Calculated properties

r2SCAN run on cubic PtCaGe in P213 finished: calculated density = 7.59 g/cm^3, E_compound − E_competing phases = 37 meV atom⁻¹, cohesive energy Ec = 4.82 eV atom⁻¹, DOS at the Fermi level = 0.19 per eV per atom
r2SCAN run on hexagonal Al3CdZr3 in P-6m2, spin-restricted finished: volume per atom = 19.5 Å3/atom